Computed values

Calculations on a 5-monolayer-thick MoS2 film stacked AbA/BcB/AbA/BcB/AbA (stacking written from the bottom layer up, anion sites capitalized) with HSE06 on r²SCAN+rVV10 geometries (remark: not checked against measurements) yield a valence band edge E_v at the zone centre relative to the vacuum above the top surface of -5.726 eV, a contribution of layer 1 from the bottom to the valence band maximum of 6 %, a contribution of layer 2 from the bottom to the valence band maximum of 27 %, a contribution of layer 3 from the bottom to the valence band maximum of 36 %, a contribution of layer 4 from the bottom to the valence band maximum of 27 % and a contribution of layer 5 from the bottom to the valence band maximum of 6 %. Calculations on a three-layer MoS2/MoS2/WS2 van der Waals heterostructure in the AbA BaB AcA configuration (listed from the bottom up) (registry given bottom first, anions in caps, strained to a shared lattice constant a) with rev-vdW-DF2 with spin-orbit coupling (remark: not checked against measurements) yield a valence band edge E_v at the zone centre relative to the vacuum above the top surface of -5.571 eV, a contribution of layer 1 from the bottom to the valence band maximum of 11 %, a contribution of layer 2 from the bottom to the valence band maximum of 50 %, a contribution of layer 3 from the bottom to the valence band maximum of 39 %, an E_CBM(0.53 Γ→K) − E_vac (top side) of -4.540 eV and a proportion of the conduction-band-edge state localised in layer 1 from the bottom of 33 %. With PBEsol with spin-orbit coupling, we obtain for single-layer In2Se3 (α-In2Se3 prototype) (biaxial strain of -2%, optimized from a polar starting geometry, lower metal four-coordinate and upper metal six-coordinate) (remark: not checked against measurements; another form is lower than the polar one) a valence band edge E_v at the zone centre relative to the vacuum above the top surface of -6.106 eV and a CBM energy at the Γ point referenced to the top-surface vacuum level of -5.351 eV. With DFT (LDA), we obtain for a 3-layer stack of BN in Ab Bc Ab stacking (sites lettered from the bottom, anions in capitals) (remark: not checked against measurements) a VBM relative to the vacuum level above of -6.128 eV and a conduction band edge with respect to the vacuum level above the slab of -1.901 eV. Calculations on an R-type WSe2 homobilayer with AbA BcB stacking (under +1% biaxial strain, stacking listed bottom to top, anions in uppercase) with rev-vdW-DF2 (remark: not checked against measurements) yield a VBM relative to the vacuum level above of -5.197 eV and a conduction band edge with respect to the vacuum level above the slab of -3.919 eV. Calculations on AbA/CaC/AcA/CbC/BcB-stacked 5-layer WS2 (stacking written from the bottom layer up, anion sites capitalized) with DFT (LDA) (remark: not checked against measurements) yield a VBM relative to the vacuum level above of -5.330 eV and a conduction band edge with respect to the vacuum level above the slab of -4.392 eV.